{"formula": "Mn2CoB2", "sg": "P4/mbm, tetragonal", "xc": "DFT-r2SCAN", "density [g/cm³]": 6.97, "energy above competing phases [meV/atom]": 8, "cohesive energy [eV/atom]": 5.10, "states at Fermi level [per eV per atom]": 0.34}